Within HSE06+SOC, BaYAgSe2S (No. 63) is found to have an a-axis Seebeck coefficient αa (undoped, T = 900 K) of -402 μV/K, an intrinsic Seebeck coefficient along the b axis at 900 K of -66 μV/K and a c-axis Seebeck coefficient αc (undoped, T = 900 K) of -161 μV/K.
Ni2Pd9Zn (No. 123) was studied in r²SCAN, where its Drude plasma energy ħΩ_p equals 4.67 eV, its rms band velocity at the Fermi level equals 3.39 ×10⁵ m/s, its ρ0λ product equals 9.91 ×10⁻¹⁶ Ω m², its min. plasma freq. equals 4.58 eV, its maximum plasma frequency equals 4.71 eV and its ρ0λ along the best axis equals 9.82 ×10⁻¹⁶ Ω m².
Within r²SCAN, Ir-193 Moessbauer spectrometry of WIrB4 (No. 187) is found to have an electric quadrupole splitting at the iridium nucleus of -2.97 mm/s, a principal component of the electric field gradient at the iridium site of -19.3 ×10²¹ V/m² and an EFG asymmetry parameter η at the Ir site of 0.00.
CsRb2ZrCl8 (No. 10) was studied in r2SCAN+rVV10 shifted to the HSE06 gap, where its refractive index at 589 nm equals 1.63.
Within r2SCAN+SOC, AcFe2RhO6(O2) (No. 10) is found to have an orbital moment of Fe with magnetisation in the [1 −0.01 −0.62] direction of 0.027 μB, an orbital moment of Rh with magnetisation in the [1 −0.01 −0.62] direction of -0.014 μB, an orbital moment of Fe with magnetisation in the [0.01 1 0] direction of 0.024 μB and an orbital moment of Rh with magnetisation in the [0.01 1 0] direction of 0.050 μB.
cubic MgAu (110)/rhombohedral B (10-11) was studied in r2SCAN+rVV10, where its interface dipole (ID) equals -1.12 eV.
F on O's site in Rb5LiO2Te (P4/mmm) (in the growth that favours it most) was studied in r2SCAN+rVV10 with HSE06 band edges (remark: further charges may be stable), where its formation energy for EF in the middle of the band gap equals -0.02 eV.
Within r2SCAN+SOC, Ni11Ge2Te4 (P4mm) is found to have a MAE density of -0.014 MJ/m³ and a magnetocrystalline energy of -0.0037 meV per magnetic atom.
Rb3NaCu2P2 (No. 6) was studied in r2SCAN+rVV10 shifted to the HSE06 gap, where its absorption coefficient at 589 nm from direct transitions equals 6.3 per μm.
Vacancy-assisted diffusion of substitutional Cl on O sites in zircon-type ZrSiO4 (1+ charge state) was studied in r²SCAN (remark: only the highest hops were relaxed with spin polarisation), where its Em (along [1 0 0] and possibly other directions) equals 4.09 eV.
Within r²SCAN, Sc2Pt5Au (No. 55) is found to have a principal component of the electric field gradient at the gold site of -10.8 ×10²¹ V/m², an EFG asymmetry parameter η at the Au site of 0.04, an abs(CQ) for Au of 142 MHz and a max. NQR freq. (Au) of 71.2 MHz.
Au-197 Moessbauer spectrometry of Au2Zn2Bi (No. 139) was studied in r²SCAN, where its electric quadrupole splitting at the gold nucleus equals -1.89 mm/s, its principal component of the electric field gradient at the gold site equals -17.8 ×10²¹ V/m² and its EFG asymmetry parameter η at the Au site equals 0.00.
Within DD-RSH-CAM, a Se antisite on the As site in SiAs4Se8 (No. 216) is found to have a (0/+1) CTL above the VBM of 0.63 eV, a (0/+1) CTL below the CBM of 0.37 eV, a (−1/0) CTL above the VBM of 0.81 eV and a (−1/0) CTL below the CBM of 0.19 eV.
Within r²SCAN, ScRhIr2B (No. 123) is found to have a principal component of the electric field gradient at the rhodium site of -0.73 ×10²¹ V/m².
the BiBrTe/MoTeSe vdW heterojunction was studied in HSE06 with a spin-orbit shift, where its calculated band gap Eg of MoTeSe equals 1.592 eV and its calculated band gap Eg of BiBrTe equals 1.226 eV.
WCr2Ga (No. 123) was studied in r2SCAN+SOC, where its orbital moment per W atom (M ∥ c) equals -0.020 μB, its orbital moment per Cr atom (M ∥ c) equals -0.011 μB and its orbital moment μL of W for spins parallel to the a axis equals -0.033 μB.
Within r²SCAN, LaAuSi2 (No. 63) is found to have an abs(CQ) for Au of 134 MHz and a max. NQR freq. (Au) of 69.3 MHz.
Ti2TaAuC (No. 123) was studied in r²SCAN, where its spin stiffness D equals 634 meV Å² and its exchange stiffness A equals 3.4 pJ/m.
Au-197 Moessbauer spectrometry of Ca5Pt2Au (No. 140) was studied in r²SCAN, where its electric quadrupole splitting at the gold nucleus equals -1.25 mm/s, its principal component of the electric field gradient at the gold site equals -11.7 ×10²¹ V/m² and its EFG asymmetry parameter η at the Au site equals 0.00.
Valence-band holes in Ca2Pd3O8 (No. 166) was studied in HSE06+SOC (remark: The holes are so heavy that they may hop rather than move in bands, which the calculation assumes), where its peak τ-scaled power factor σS²/τ at 300 K equals 14 ×10¹⁰ W/(m K² s), its peak τ-scaled power factor σS²/τ at 600 K equals 15 ×10¹⁰ W/(m K² s) and its peak τ-scaled power factor σS²/τ at 900 K equals 18 ×10¹⁰ W/(m K² s).
Cs8AuI4Cl3 (No. 166) was studied in r2SCAN+rVV10, where its principal component of the electric field gradient at the gold site equals -2.06 ×10²¹ V/m², its EFG asymmetry parameter η at the Au site equals 0.00, its abs(CQ) for Au equals 27.3 MHz and its max. NQR freq. (Au) equals 13.6 MHz.
Within r²SCAN, LaTi2Ga4 (No. 139) is found to have an antiferromagnetic ordering temperature of 184 K, a TMF of 358 K, a spin-wave bandwidth of 273 meV and a minimum magnon velocity v_min of 13 km/s.
Within r2SCAN+rVV10 with dielectric-dependent hybrid r2SCAN band edges, P-4m2 AlGaAs2(001) [zincblende (100)] on I-42d ZnSnAs2(100), fit 4 (remark: not checked against measurements) is found to have a barrier height for holes going from AlGaAs2 to ZnSnAs2 of -0.47 eV and a barrier height for electrons going from ZnSnAs2 to AlGaAs2 of 0.76 eV.
Within r²SCAN, SrAuZn2Si (Imm2) is found to have a principal component of the electric field gradient at the gold site of 14.3 ×10²¹ V/m² and an EFG asymmetry parameter η at the Au site of 0.96.
Within r2SCAN+U, Ni2FePdO6 (No. 146) is found to have a √⟨u_c²⟩ of O at 298 K of 0.075 angstrom and an rms thermal displacement of O atoms normal to the c axis at 298 K of 0.070 angstrom.
Within r2SCAN+rVV10, FePd2Se6 (No. 12) is found to have a 3d-projected electron count per Fe site in the occupied bands of 6.4, a mean energy of the filled iron 3d states measured from the Fermi level of -3.28 eV, a 4d-projected electron count per Pd site in the occupied bands of 8.7, a mean energy of the filled palladium 4d states measured from the Fermi level of -4.21 eV, a 4p-projected electron count per Se site in the occupied bands of 4.3 and a mean energy of the filled selenium 4p states measured from the Fermi level of -3.35 eV.
Within r2SCAN+rVV10, BiAuO3 (Pnma) is found to have an abs(CQ) for Au of 240 MHz and a max. NQR freq. (Au) of 127 MHz.
BiClTe on In2Se3-oct was studied in HSE06 with a spin-orbit shift, where its calculated band gap Eg of In2Se3-oct equals 1.504 eV and its calculated band gap Eg of BiClTe equals 1.337 eV.
PdAuGe2 (No. 164) was studied in r²SCAN, where its abs(CQ) for Au equals 196 MHz, its max. NQR freq. (Au) equals 98.0 MHz, its principal component of the electric field gradient at the germanium site equals 0.32 ×10²¹ V/m², its abs(CQ) for Ge equals 1.50 MHz and its max. NQR freq. (Ge) equals 0.250 MHz.
Ti2CrIr (No. 123) was studied in r²SCAN, where its principal component of the electric field gradient at the iridium site equals -15.8 ×10²¹ V/m², its EFG asymmetry parameter η at the Ir site equals 0.00, its abs(CQ) for Ir equals 312 MHz and its max. NQR freq. (Ir) equals 156 MHz.
Within r²SCAN, SrPtSnSi2 (No. 107) is found to have a principal component of the electric field gradient at the platinum site of 2.53 ×10²¹ V/m² and an EFG asymmetry parameter η at the Pt site of 0.00.
Within r²SCAN, CaTiPt2Al (I-4m2) is found to have a principal component of the electric field gradient at the platinum site of 27.3 ×10²¹ V/m² and an EFG asymmetry parameter η at the Pt site of 0.99.